Formula	Symmetry	Method	Result
La3Pt4Ga7	C2/m	DFT-r2SCAN	ε1 at 633 nm -8.0; imaginary part of the dielectric function at 633 nm 21
Sc3MgO	Pm	DFT-r2SCAN	cell volume per atom 19.9 Å^3/atom
CaTi2Pt2	I4/mmm	DFT-r2SCAN	L* 74; CIELAB a* -1; CIELAB b* 6; CIE 1976 a,b chroma 6
monoclinic Nd₂Xe₅F₄₆As₆	C2/m, No. 12	r2SCAN+rVV10	number of electrons in occupied 5p states per Xe atom 4.6; mean energy of the filled xenon 5p states measured from the valence band edge -1.87 eV; number of electrons in occupied 2p states per F atom 5.5; mean energy of the filled fluorine 2p states measured from the valence band edge -2.76 eV